First-principles data

| Compound | System | Functional | Remark | Result |
|---|---|---|---|---|
| InGaZnO4 in the amorphous phase | O atom (neighbours Zn at 1.89 Å (which has 4 O), Zn at 2.03 Å (4 O), Zn at 2.04 Å (3 O), In at 2.45 Å (6 O); 2.59 Å from the defect) at an O vacancy (charge 0; the missing O was bonded to 1 In and 3 Zn; nearest metals Zn at 1.6 Å, Zn at 1.8 Å, In at 1.9 Å, Zn at 2.5 Å and Ga at 3.3 Å) | HSE06 ΔSCF on r2SCAN geometries | not checked against measurements; a learned potential made the glass | core-level O 1s binding-energy shift (relative to its element's mean in the defect-free film) -0.53 eV |
| dissociation step *Zn(C2H5)2 → *Zn(C2H5) + *C2H5 on the (0001) facet of Ru | - | RPBE//rev-vdW-DF2 | it probably has a faster way to split; no saddle was found on the path; a reactant or product has no intact minimum | energy of the proposed path's top relative to the gas-phase reactant 0.18 eV |
| polar orthorhombic ZrO2 (space group 29) with cation-site Yb at 12.5% and compensating O vacancies on 3.12% of the O sublattice | stress-free, one quasi-random Zr28Yb4O62 cell, single domain, axis 1 the long one and 3 along the polarization as counted from fluorite | r²SCAN | not checked against measurements; functionals disagree widely | piezoelectric constant e33 -0.30 C/m² |
| GeH4 on fluorinated monoclinic ZrO2(-111) with 18.0 F/nm² | coverage 0.75 per nm², intact | r2SCAN+rVV10 | the surface is metastable, as it has a lower form | net Bader charge on the adsorbate 0.08 e; vacuum level shift on adsorption -0.36 eV |